HSE06 hybrid DFT gives ordered Ba1.5Sr0.5SnO3 [P-3m1] a calculated Eg of 2.7 eV.

HSE12s predicts that Hf3Pd2Al3 [P-62m] (uniaxial [1-100] strain of -2%) has a calculated Eg of 0.0 eV.

GW (G0W0 from PBE) gives GaAl5As6 [Pmm2] (pressure: 2 GPa) a calculated Eg of 1.9 eV.

HSE06 hybrid DFT predicts that ordered NiWSi1.5Ge0.5 [P4mm] (+4.5% [100]/[001] shear strain) has a calculated Eg of 0.0 eV.

GGA-PBEsol predicts that Zn6MnO8 [Fm-3m] has a calculated Eg of 1.3 eV.

HSE12 gives KTlIn2ICl3 [Pm] a calculated Eg of 2.9 eV.

HSE06 hybrid DFT predicts that ordered Cd0.4Hg0.6S [R3m] has a calculated Eg of 0.9 eV.

OFR2 gives MoPtTi [Cmmm] a calculated Eg of 0.0 eV.

r2SCAN meta-GGA predicts that Mg4IrPtAl2 [P-6m2] has a calculated Eg of 0.0 eV.

HSE06 hybrid DFT gives ordered Ba0.5Sr0.5PtGe3 [Amm2] a calculated Eg of 0.0 eV.

DFT-LDA gives ordered AsSbSe1.5Te1.5 [P2/m] (remark: doubtful: the gap is so narrow that the bands may be crossed or inverted) a calculated Eg of 0.0 eV.

PBEsol+DMFT predicts that CaFe2Si2 [I4/mmm] has a calculated Eg of 0.0 eV.

N12-SX predicts that CuV2O6 [P-1] (-2.4% biaxial strain in the (001) plane) has a calculated Eg of 3.4 eV.

r2SCAN meta-GGA gives NpAsS [P4/nmm] (+1.5% biaxial strain in the (001) plane) a calculated Eg of 0.0 eV.

HISS+SOC predicts that LaNiAl [C2/m] (+1.12% shear strain between [010] and [100]) has a calculated Eg of 0.0 eV. As measured, unstrained LaNiAl (phase not stated) has a band gap of 0 eV (a metal, no gap).

GGA-PBEsol gives Mg5CuIn [P4/mmm] a calculated Eg of 0.0 eV.

mBEEF gives HfZrTiSe6 [Cm] (constrained to the HfZrTiS6 lattice) a calculated Eg of 0.0 eV.

HSE06 hybrid DFT predicts that CaRhO3 [Cmcm] has a calculated Eg of 0.0 eV.

GGA-PBEsol gives Ir3Ge [Fm-3m] a calculated Eg of 0.0 eV.

PBEsol+D3(BJ) gives ordered In0.5Ga0.25Al0.25P [P3m1] a calculated Eg of 0.8 eV. Measurements on In0.5Ga0.25Al0.25P (alloy, F-43m) find a band gap of 2.25 eV (disordered alloy, at direct-indirect crossover composition).

HSE06 hybrid DFT predicts that SrCdF4 [Cmcm] (constrained to the SrCaF4 lattice) has a calculated Eg of 5.6 eV.

HSE06+D3(BJ) predicts that Zr3S3Se2Te [P3m1] (-0.8% isotropic strain within the (0001) plane) has a calculated Eg of 0.0 eV.

MS-B86bl predicts that HfZrN2O [I4mm] (constrained to the HfTiN2O lattice) has a calculated Eg of 1.8 eV.

GGA-PBEsol predicts that SrCaMgIn7 [P-4m2] has a calculated Eg of 0.0 eV.